Simulation summary

formula; space group; system; theory; smallest bond length r(H–Hf) at the defect centre (96-site cell, one-point Brillouin-zone sampling) [Å]; F–H bond length at the defect (96-site supercell, single k-point) [Å]
hafnium oxide HfO2; #29; complex of a F substitutional on O and interstitial H, charge state -2, 3-fold coordinated O site, C1 symmetry; HSE06 at r²SCAN's lattice; 1.909; 2.187